Computed values

## YMgCu4 [F-43m], indium dissolved at low concentration
r²SCAN results
remark: it replaces Mg; with a chemical potential of -0.33 eV for the replaced atom
heat of solution from its element: -0.75 eV

## TiPt8 [I4/mmm], germanium dissolved at low concentration
r²SCAN results
remark: it replaces Ti; with a chemical potential of -4.39 eV for the replaced atom
heat of solution from its element: -0.84 eV

## A15 Ti3Sb, tungsten dissolved at low concentration
r²SCAN results
remark: it replaces Sb; with a chemical potential of -1.78 eV for the replaced atom
heat of solution from its element: -0.14 eV

## mitrofanovite Pt3Te4, aluminum dissolved at low concentration
r²SCAN+rVV10 results
remark: it replaces Te; with a chemical potential of -0.65 eV for the replaced atom
heat of solution from its element: -0.61 eV

## Zr5Te4 [I4/m], aluminum dissolved at low concentration
r²SCAN results
remark: it replaces Te; with a chemical potential of -2.06 eV for the replaced atom
heat of solution from its element: 0.66 eV

## Y3Pd2Si3 [Cmcm], iron dissolved at low concentration
r²SCAN results
remark: it replaces Pd; with a chemical potential of -1.35 eV for the replaced atom
heat of solution from its element: 0.19 eV

## MnP-type palladium monosilicide, dilute boron dopant on a silicon site
r²SCAN results
remark: with a chemical potential of 0.0 eV for the replaced atom
heat of solution from its element: 1.63 eV

## Ta4N5 [I4/m], dilute Cu solute
r²SCAN results
remark: it replaces Ta; with a chemical potential of -1.7 eV for the replaced atom
heat of solution from its element: 1.61 eV

## L12 trinickel silicide, palladium dissolved at low concentration
r²SCAN results
remark: it replaces Ni; with a chemical potential of -0.16 eV for the replaced atom
heat of solution from its element: 0.36 eV

## Hf3Si2 [P4/mbm], antimony dissolved at low concentration
r²SCAN results
remark: it replaces Si; with a chemical potential of -1.33 eV for the replaced atom
heat of solution from its element: -0.22 eV

## WC-type NbN [P-6m2], dilute La solute on Nb's site
r²SCAN results
remark: with a chemical potential of -1.63 eV for the replaced atom
heat of solution from its element: 2.40 eV

## 1T-titanium(IV) telluride, manganese dissolved at low concentration
r²SCAN+rVV10 results
remark: it replaces Ti; with a chemical potential of -2.49 eV for the replaced atom
heat of solution from its element: -0.98 eV

## molybdenum [Im-3m], manganese dissolved at low concentration
r²SCAN results
remark: it replaces Mo
heat of solution from its element: 0.28 eV
heat of solution at saturation: 0.28 eV
change of volume: -1.9 Å³ per solute atom
solute moment: 3.4 μB

## Mo15S19 [P63/m], copper dissolved at low concentration
r²SCAN results
remark: it replaces S; with a chemical potential of -1.47 eV for the replaced atom
heat of solution from its element: 1.23 eV

## Ni2Ta9S6 [P-62m], dilute boron dopant on a sulfur site
r²SCAN results
remark: with a chemical potential of -2.06 eV for the replaced atom
heat of solution from its element: 0.28 eV

## Mo2C [Pbcn], dilute In solute
r²SCAN results
remark: it replaces Mo; with a chemical potential of -0.08 eV for the replaced atom
heat of solution from its element: 2.51 eV

## Zr5Sb3S [P63/mcm], gold dissolved at low concentration
r²SCAN results
remark: it replaces Sb; with a chemical potential of -0.97 eV for the replaced atom
heat of solution from its element: -0.58 eV

## FeIr3 [Pm-3m], dilute Al solute
r²SCAN results
remark: it replaces Fe; with a chemical potential of -0.37 eV for the replaced atom
heat of solution from its element: -1.56 eV

## Mg2Cu3Si [P63/mmc], phosphorus dissolved at low concentration
r²SCAN results
remark: it replaces Si; with a chemical potential of -0.85 eV for the replaced atom
heat of solution from its element: -1.00 eV

## Pt2Sn3 [P63/mmc], silicon dissolved at low concentration
r²SCAN results
remark: it replaces Sn; with a chemical potential of -0.13 eV for the replaced atom
heat of solution from its element: -0.07 eV

## CaPdSi [P21/c], arsenic dissolved at low concentration
r²SCAN results
remark: it replaces Si; with a chemical potential of -0.62 eV for the replaced atom
heat of solution from its element: -1.18 eV

## dicobalt boride [I4/mcm], palladium dissolved at low concentration
r²SCAN results
remark: it replaces Co; with a chemical potential of 0.0 eV for the replaced atom
heat of solution from its element: 0.99 eV

## C49 hafnium digermanide, dilute boron dopant on a germanium site
r²SCAN results
remark: with a chemical potential of -0.06 eV for the replaced atom
heat of solution from its element: 0.56 eV

## tetragonal iron hemiboride, aluminum dissolved at low concentration
r²SCAN results
remark: it replaces Fe; with a chemical potential of -0.19 eV for the replaced atom
heat of solution from its element: -0.08 eV